Computed values

Within PET-OMAD-S (machine-learned potential), cubic HfIrAuIn in #216 is found to have a bulk modulus B of 172 GPa.
tetragonal ordered Ta0.5Nb1.5Se in #99 was studied in r2SCAN+D3(BJ), where its density of states within about 0.4 eV of the Fermi energy equals 0.534 states/eV per atom, its highest Gamma-point phonon wavenumber of the calculated cell equals 253.9 cm⁻¹ and its enthalpy of mixing ΔH_mix from the P4/nmm end members Ta2Se and Nb2Se equals -20.74 meV per atom.
Within r2SCAN, TiAuIn2 in P4/mmm is found to have a phonon resistivity ρph perpendicular to c at T = 300 K of 26.53 μΩ cm, a c-axis ρe-ph at 300 K of 19.05 μΩ cm, a λe-ph of 0.319 and a mean free path of electrons at 300 K of 7.558 nm.
Within BEEF-vdW, MgCd2HgSSe3 in Pm is found to have a formation energy of -0.66 eV per atom.
cooperite (platinum monosulfide) (uniaxially strained by -1.5% along [100]) was studied in CHGNet 0.3.0 (machine-learned potential), where its energy difference ΔE with respect to the unstrained lattice equals 0.220 meV per atom and its σ_uniaxial (tensile > 0) equals -0.120 GPa.
monoclinic LuO2 in #12 was studied in PBEsol, where its formation energy equals -3.01 eV per atom.
Within r2SCAN, orthorhombic YNi3Al2 in #65 is found to have a crystal density of 6.003 g/cm^3, a mean distance to the closest neighbouring atom of 2.535 Å, a cell length a of 5.150 Å, a unit-cell edge length b of 8.511 Å, a lattice parameter c of 4.026 Å and a mean Al-site bond distance (CN = 8) of 2.510 Å.
Within AM05, tetragonal Ba4Zn in #139 is found to have a formation energy of 0.13 eV per atom.
As measured, InTe (I4/mcm) has a formation enthalpy of -17.2 kcal/mol (298 K). Within vdW-DF-C09, orthorhombic InTe (indium monotelluride) in #42 is found to have a formation energy of -0.27 eV per atom.
monoclinic In4Sn in #12 (biaxial ε∥ = +0.75%, (001) plane) was studied in r2SCAN, where its theoretical electronic band gap equals 0.00 eV.
Within GW (G0W0@HSE06), cubic ordered Hg0.25Zn0.75S in #215 is found to have a theoretical electronic band gap of 2.67 eV.
tetragonal Tl3BiTe4 in #139 was studied in HSE06, where its density of states within about 0.2 eV of the Fermi energy equals 0.455 states/eV per atom.
cubic TaRuBi in #216 was studied in DSH, where its theoretical direct gap Eg,dir equals 1.504 eV.
orthorhombic Ba3Ti2O7 in #42 (uniaxially strained by -0.75% along [010]) was studied in HSE06, where its theoretical electronic band gap equals 3.91 eV.
monoclinic ordered HfSi0.75Ge0.25 in #6 was studied in LDA (remark: doubtful: it includes the strain energy of another functional's geometry), where its enthalpy of mixing ΔH_mix from the Pnma end members HfGe and HfSi equals 5.165 meV per atom.
Within PBEsol, tetragonal HfAlC2 in #123 (uniaxially strained by -2.4% along [001]) is found to have a density of states within about 0.2 eV of the Fermi energy of 0.582 states/eV per atom, an average Fermi velocity of 4.503 10⁵ m/s, an energy difference ΔE with respect to the unstrained lattice of 6.621 meV per atom and a σ_uniaxial (tensile > 0) of -8.086 GPa.